{"compound": "Cu4Mo5O17", "space_group": "P-1, #2", "method": "DFT-r2SCAN", "electron occupation of the 3d subshell per copper atom": 9.6, "occupied Cu 3d band center relative to the valence band maximum [eV]": -0.99, "electron occupation of the 4d subshell per molybdenum atom": 3.5, "occupied Mo 4d band center relative to the valence band maximum [eV]": -5.99, "electron occupation of the 2p subshell per oxygen atom": 4.8, "occupied O 2p band center relative to the valence band maximum [eV]": -4.90}
{"compound": "LaCuZr2N4", "space_group": "Cmcm, #63", "method": "DFT-r2SCAN", "electron occupation of the 4d subshell per zirconium atom": 2.1, "occupied Zr 4d band center relative to the valence band maximum [eV]": -3.65, "electron occupation of the 2p subshell per nitrogen atom": 4.2, "occupied N 2p band center relative to the valence band maximum [eV]": -3.33}
{"compound": "BaTi10O20", "space_group": "P-1, #2", "method": "r2SCAN+U", "electron occupation of the 5p subshell per barium atom": 5.9, "occupied Ba 5p band center relative to the valence band maximum [eV]": -13.45, "electron occupation of the 3d subshell per titanium atom": 1.9, "occupied Ti 3d band center relative to the valence band maximum [eV]": -5.58, "electron occupation of the 2p subshell per oxygen atom": 4.9, "occupied O 2p band center relative to the valence band maximum [eV]": -4.98}
{"compound": "Ta6Nb5", "space_group": "C2/m", "method": "DFT-r2SCAN", "electron occupation of the 5d subshell per tantalum atom": 4.0, "occupied Ta 5d band center relative to the Fermi level [eV]": -1.71, "electron occupation of the 4d subshell per niobium atom": 4.3, "occupied Nb 4d band center relative to the Fermi level [eV]": -1.65}
{"compound": "Ag3TaF8", "space_group": "C222, #21", "method": "r2SCAN+rVV10", "electron occupation of the 4d subshell per silver atom": 9.9, "occupied Ag 4d band center relative to the valence band maximum [eV]": -1.49, "electron occupation of the 5d subshell per tantalum atom": 2.0, "occupied Ta 5d band center relative to the valence band maximum [eV]": -6.27, "electron occupation of the 2p subshell per fluorine atom": 5.6, "occupied F 2p band center relative to the valence band maximum [eV]": -4.46}
{"compound": "La3Pd2Sn4", "space_group": "C2/m, #12", "method": "DFT-r2SCAN", "electron occupation of the 5d subshell per lanthanum atom": 2.1, "occupied La 5d band center relative to the Fermi level [eV]": -2.05, "electron occupation of the 4f subshell per lanthanum atom": 0.1, "occupied La 4f band center relative to the Fermi level [eV]": -1.56, "electron occupation of the 4d subshell per palladium atom": 9.3, "occupied Pd 4d band center relative to the Fermi level [eV]": -3.06}
{"compound": "Ga3HfCl7", "space_group": "Cm", "method": "r2SCAN+rVV10", "electron occupation of the 4s subshell per gallium atom": 1.9, "occupied Ga 4s band center relative to the valence band maximum [eV]": -2.74, "electron occupation of the 4p subshell per gallium atom": 0.9, "electron occupation of the 5d subshell per hafnium atom": 2.4, "electron occupation of the 3p subshell per chlorine atom": 5.4, "occupied Cl 3p band center relative to the valence band maximum [eV]": -2.84}
{"compound": "MnNiRh14", "space_group": "P4/mmm, #123", "method": "DFT-r2SCAN", "electron occupation of the 3d subshell per manganese atom": 5.5, "occupied Mn 3d band center relative to the Fermi level [eV]": -2.98, "electron occupation of the 3d subshell per nickel atom": 8.7, "occupied Ni 3d band center relative to the Fermi level [eV]": -2.12, "electron occupation of the 4d subshell per rhodium atom": 8.2, "occupied Rh 4d band center relative to the Fermi level [eV]": -3.04}